Calculated properties

formula, space group, theory, theoretical energy band gap [eV]
monoclinic Li5VO4F, No. 9, HSE06, 3.00
monoclinic Rb2Na2CmO4, No. 12, HSE06, 1.64